Calculated properties

r2SCAN ΔSCF on r2SCAN+rVV10 geometries predicts that an O atom (in C6H21HfN3O4Ta; bonded to Ta and Hf) of the adsorbed product of the step Ta-O-H* + Hf(NMe2)4 → Ta-O-Hf(NMe2)3* + HNMe2 (earlier: TaCl5 binds at O-H and loses Cl as HCl, then H2O replaces the grafted group's Cl with OH, releasing HCl (four times)) on α-cristobalite SiO2(101) with 4.9 single silanols per nm² (coverage 0.61 per nm²) (remark: its lab check passed, but had no case like this; the product may have lower forms) has an O 1s BE (vs. E_vac of the adsorbate-free surface, one-point calibration to experiment) of 536.33 eV, an O 1s binding energy shift relative to the substrate peak of -1.64 eV, an initial-state term of ΔEB(O 1s) relative to the substrate line of -0.46 eV and a final-state term of ΔEB(O 1s) relative to the substrate peak of -1.18 eV.